YPd4Sb2 (P42/mnm), (001) surface, 6.5 Å film by DFT-PBEsol => calculated band-gap energy 0.00 eV
(010)-oriented Si$_{5}$CGe$_{4}$ surface (Cm), 7.5 Å slab by DFT-HSE06 (remark: doubtful) => calculated band-gap energy 0.30 eV
ordered Y<sub>2</sub>Te<sub>0.5</sub>S<sub>0.5</sub>Se<sub>2</sub> (Cm, no. 8) by evGW@r2SCAN => calculated band-gap energy 2.56 eV
(10$\bar{1}$0)-oriented Zn$_{3}$Cu$_{2}$Au$_{3}$ surface (P$\bar{6}$2m), 18.1 Å slab by DFT-PBEsol => calculated band-gap energy 0.00 eV
Zr$_{2}$HfS$_{2}$Te$_{4}$ (Cm) by TM => calculated band-gap energy 0.00 eV
CuZr$_{6}$As$_{2}$, slab model of the (10$\bar{1}$0) surface, thickness ≈ 13 Å, indices referred to the ordered cell, Ti substituted for the outermost Zr by PBEsol+DMFT => calculated band-gap energy 0.00 eV
LuSbI$_{6}$ (C2), atomically thin sheet, thickness of 3 layers by r2SCAN+D4 => calculated band-gap energy 2.78 eV
Pd$_{2}$Ta (Fmmm) by DFT-HSE06 => calculated band-gap energy 0.00 eV